Computed values

DFT-PBEsol run on adsorbed Sb2 cluster on an α-cristobalite SiO₂(101) slab with areal densities of 2.4 nm⁻² for OSi(CH3)3 and 2.4 nm⁻² for OH, most stable cluster geometry obtained, surface reaction not included (remark: the same calculation in r2SCAN+rVV10 missed its lab check; may include a change of the surface itself; an atom lies within the surface) finished: binding energy per atom against free atoms (positive if bound) = 1.79 eV
HSE06+D3(BJ)//r²SCAN+rVV10 run on Sb_2 on unpassivated Si(100) p(2×2) (buckled-dimer reconstruction), most stable cluster geometry obtained, surface reaction not included (remark: the same calculation in r2SCAN+rVV10 missed its lab check) finished: binding energy per atom against free atoms (positive if bound) = 3.83 eV
rev-vdW-DF2 run on clean InP(110) surface with an adsorbed Pt_2 cluster, lowest energy found, reactions with the surface allowed (remark: the same calculation in r2SCAN+rVV10 missed its lab check; may include a change of the surface itself; an atom lies within the surface; it reacts with the surface, and a lower structure may well be missing; the program warned about an electronic state) finished: binding energy per atom against free atoms (positive if bound) = 5.75 eV